Computed values

With DFT-r2SCAN, we obtain for monoclinic Pb₃(PO₄)₂ (C2/c, no. 15) an E_f of -2.1 eV atom⁻¹. When it is measured, the formation enthalpy is -620.3 kcal/mol, or -2.069 eV/atom (single crystal, 298 K).

With DFT-r2SCAN, we obtain for andalusite-type Al₂GeO₅ a mean Bader charge on aluminum atoms of 2.59 e, a mean Bader charge on germanium atoms of 2.52 e and a mean Bader charge on oxygen atoms of -1.54 e.

Calculations on tetragonal Cs₂KMnF₆ (I4/mmm, no. 139) with r2SCAN+U yield a NV (300 K) of 9.3e+20 cm^-3, an energy separation to the next valence band of the same spin of 1.67 eV and an energy distance to the opposite-spin VBM of 2.10 eV.

With DFT-r2SCAN, we obtain for hexagonal Sr₂PtAuP₂ (P6̄m2, no. 187) a second-order elastic constant C11 of 172 GPa, a second-order elastic constant C12 of 85.8 GPa, a second-order elastic constant C13 of 36.1 GPa, a second-order elastic constant C33 of 110 GPa and a second-order elastic constant C44 of 34.3 GPa.